With r2SCAN+rVV10, we obtain for cubic MgRh₃B (space group Pm-3m) a volume of 13.4 Å3/atom.

Calculations on tetragonal ZnAl₂GeN₄ (space group I-4) with r²SCAN yield a total magnetic moment per atom of 0.00 μ_B/atom.

With r²SCAN, we obtain for triclinic GeSi₃₈BC₃₉As (space group P1) a ΔHf of -0.25 eV per atom.

With HSE06, we obtain for tetragonal Sr₄As₂O (space group I4/mmm) a calculated VBM–CBM gap of 1.83 eV.

Calculations on CuRuO2 (space group R-3m) with LDA yield a calculated VBM–CBM gap of 0.00 eV.

Calculations on rhombohedral Ca₃MnN₃ (space group R-3) with r²SCAN yield a bulk elastic modulus of 89 GPa.

With r²SCAN, we obtain for monoclinic Bi₈Al₂CrSi₉O₃₆ (space group Pm) a bulk elastic modulus of 57 GPa.

With B3LYP, we obtain for triclinic Ba₁₅LaAcSn₁₅O₄₈ (space group P1) (without spin polarization) a calculated VBM–CBM gap of 2.96 eV.